Task: estimate the DFT (r2SCAN) result for Co<sub>2</sub>MgCa<sub>2</sub> in Immm, #71 (remark: doubtful: it relaxed to a cell whose proportions differ from the given one's by over 8%).
Answer: longitudinal speed of sound in a polycrystal 4.843 km/s, transverse speed of sound in a polycrystal 2.758 km/s and elastic Debye temperature 326.9 K

Task: estimate the EAM (force field) result for Mg<sub>6</sub>W in Fm-3m, #225.
Answer: longitudinal speed of sound in a polycrystal 5.268 km/s, transverse speed of sound in a polycrystal 2.836 km/s and elastic Debye temperature 327.4 K

Q: What does PET-OMAD-S (machine-learned potential) give for CuPdSc<sub>2</sub> in Fm-3m, #225?
A: The longitudinal speed of sound in a polycrystal is 4.981 km/s, the transverse speed of sound in a polycrystal is 2.524 km/s and the elastic Debye temperature is 327.5 K.

Task: estimate the BEEF-vdW result for ordered Mg<sub>0.25</sub>Hg<sub>0.75</sub>Te in P-43m, #215.
Answer: longitudinal speed of sound in a polycrystal 2.677 km/s, transverse speed of sound in a polycrystal 1.334 km/s and elastic Debye temperature 133.2 K